Computed values

Formula & Symmetry & System & Functional & Remark & Result \\
\hline
In-Ga-Zn oxide (amorphous, 1:3:6 metal atomic ratio) & - & Zn atom (bonded to 4 O; 3.30 Å from the defect) at an O vacancy with one H 3.6 Å away (charge -1; as H on metal; the missing O was bonded to 4 Zn; the metals nearest to the vacant site are Zn at 1.6 Å, In at 1.6 Å, Zn at 1.9 Å, Zn at 3.3 Å and Zn at 3.5 Å) & HSE06 on r2SCAN geometries & such values missed their lab check; a learned potential made the glass; metals trap two of the electrons, and in HSE06 such forms are almost never as stable as charge +1 & electric quadrupole interaction constant C_Q(⁶⁷Zn) -15.3 MHz \\
amorphous In-Zn oxide (In:Zn = 1:1) & - & O atom (bonded to 2 In and 2 Zn; 2.92 Å from the defect) at an O vacancy (charge +2; the missing O was bonded to 2 In and 2 Zn; nearest metals In at 2.2 Å, Zn at 2.3 Å, Zn at 2.5 Å, In at 2.7 Å and Zn at 2.9 Å) & DFT (r2SCAN) & not checked against measurements; a learned potential made the glass; includes a lasting rearrangement of the glass; without the cell's charged background, about 0.2 eV higher per unit of positive charge; with the core hole its sign may differ & initial-state contribution to the O 1s binding energy shift from the average over O atoms in the defect-free film 0.33 eV; initial-state O 1s core-level shift (CLS) from the same atom's binding energy in the pristine structure 0.14 eV \\
amorphous In-Zn oxide (In:Zn = 1:5) & - & In atom (bonded to 5 O; to 6 O without the defect; 2.42 Å from the defect) at an O vacancy (charge +2; the missing O was bonded to 2 In and 2 Zn; nearest metals Zn at 2.3 Å, Zn at 2.4 Å, In at 2.4 Å, In at 2.7 Å and Zn at 2.9 Å) & DFT (r2SCAN) & such values missed their lab check, which had only other elements; a learned potential made the glass & ¹¹⁵In nuclear quadrupole coupling constant (C_Q) 176 MHz; quadrupole asymmetry parameter η 0.46 \\
gas-phase protolysis of the titanium complex Ti(CH3CH(CH3)O)4 by N2H4 to give Ti(CH3CH(CH3)O)3(NH2NH) + CH3CH(CH3)OH & - & - & r2SCAN-D4//ωB97X-D3(BJ) & the same calculation in ωB97M-V missed its lab check on transition metals' reaction enthalpies & enthalpy change of the reaction at 298 K 43.8 kJ mol⁻¹ \\
standard-density a-SiO2 network prepared by the bond-switch technique & - & one Xe atom, at one cell's bottleneck, in a ring of 7 Si and 7 O atoms, centred 2.21 Å from the nearest atom of the undisturbed glass, closest contact Xe to O 2.74 Å & r2SCAN+rVV10 & the glass is a bond-switching model & length of the diffusive jump over the energy barrier 5.7 angstrom; maximum net displacement of a glass atom in the jump over the barrier 0.6 angstrom; diffusion barrier of that individual hop from its less stable site, with coarser settings 1.47 eV; barrier height of that single hop above the lower of its two minima, at coarser numerical settings 2.65 eV \\
a shorted capacitor of wurtzite Al0.67Sc0.33N (0001) between Mo(110) electrodes & - & 8 cation planes thick, ordered alloy with zigzag chains of the rarer cation, bcc Mo strained to fit the film, abrupt single-domain model, with 1/3 N added for each outermost cation at its top interface, polarized away from the top interface, planes counted from the interface that the polarization points away from & r2SCAN+rVV10 & not checked against measurements; an electrode reconstructed & cation ⟨q_Bader⟩ in cation layer 1 2.19 e; cation ⟨q_Bader⟩ in cation layer 2 2.23 e; cation ⟨q_Bader⟩ in cation layer 3 2.23 e; cation ⟨q_Bader⟩ in cation layer 4 2.23 e; cation ⟨q_Bader⟩ in cation layer 5 2.23 e; cation ⟨q_Bader⟩ in cation layer 6 2.23 e \\
rutile tin dioxide & P42/mnm, No. 136 & point defect Cr_Sn, charge q = 0, 2S = 2, n_def = 1×10²⁰ cm⁻³ & PBEsol (partly with r2SCAN force constants) + T-matrix and Boltzmann transport & the same calculation in r2SCAN missed its lab check; leaves out scattering by the defect's spin or reorientation; sensitive to a small gap between the defect's levels & phonon thermal conductivity normal to the c-axis at 300 K 28.1 W/(m K); lattice thermal conductivity along the c axis at 300 K 39.6 W/(m K) \\
B–O bond scission by F⁻(aq) in the B(OH)2–OSi(OH)3 cluster model of borosilicate glass & - & extra explicit waters: 6, etchant: 1 M, mechanism: associative & ωB97M-V/SMD//B3LYP-D4 & this method missed its lab check & ΔG(separated reactants → reactant complex) at 25 °C 1.6 kJ mol⁻¹; G(TS1) − G(separated reactants) for B–F formation at 25 °C 24.7 kJ mol⁻¹; ΔG_IM relative to the sum of the isolated reactants (adduct intermediate, T = 25 °C) -9.8 kJ mol⁻¹; G(TS2) − G(separated reactants) for the B–O bond-breaking step at 25 °C 46.6 kJ mol⁻¹; G_rel of the product complex (25 °C, reference: infinitely separated reactants) -2.9 kJ mol⁻¹ \\
Rh(Me-amd)(CO)2 adsorbed on Rh(111) precovered with 10.2 Si per nm² & - & 1.57 nm² cell, Me-amd: N,N'-dimethylacetamidinate & rev-vdW-DF2 & this method missed its lab check on clean surfaces; the surface itself rearranges & chemisorption or physisorption energy (negative if bound) -3.46 eV \\
theta-alumina & - & Hf_Al-v_O complex, charge 0, spin 1/2, on the Al site with 6 O at a mean 1.93 Å and the O site with 3 Al at a mean 1.79 Å, about Cs symmetry, nucleus: Al with 6 O at 1.86 to 2.02 Å, 3.21 Å from the atom with the most spin, mean of 2 alike & hybrid DFT (HSE06) & the isotropic part lacks core polarization & smallest-magnitude principal value of the ²⁷Al hyperfine tensor 10.2 MHz; intermediate-magnitude principal value of the ²⁷Al hyperfine tensor 10.3 MHz; ²⁷Al principal hyperfine constant A_ii (largest in magnitude) 12.2 MHz \\
Cs_ad on free-standing ML 2H-WSe2 & - & - & r2SCAN+rVV10 & a shallow level, mostly set by the cell's size; depends on the cell's size; such values missed their lab check & charge-state transition level (+/0) referenced to the VBM 1.36 eV; charge-state transition level (+/0) under the CBM 0.35 eV; CTL (+1/0) w.r.t. vacuum -3.99 eV \\
reaction Hf(NH2)(Cp)* → Hf(NH2)* + (Cp)* on Hf/N-terminated HfN(100) & - & - & optB88-vdW//rev-vdW-DF2 & the same calculation in rev-vdW-DF2 missed its lab check; the saddle has no imaginary mode on a rigid slab; close to its periodic image, so may depend on the cell's size; DFT didn't follow the whole path & activation energy (E_a) relative to the adsorbed reactant state 1.68 eV \\